Simulation summary

- Zr-Nb-Zn compound Zr$_{4}$NbZn$_{5}$ in P4/mmm, (110) surface, 9.5 Å film: HSE06 workfunction 4.14 eV
- VSn$_{2}$S$_{2}$Se$_{4}$ in Cm, sheet, 2 layers: LDA workfunction 5.78 eV